First-principles data

Formula	System	Method	Remark	C_Q (e²qQ/h) of ¹⁷O [MHz]
a-InGaZnO4	O atom (bonded to 1 In, 1 Ga and 2 Zn at 1.92 to 2.18 Å), non-defective cell, melt-quench realization 8	LAK on r2SCAN geometries	such values missed their lab check; a learned potential made the glass	3.05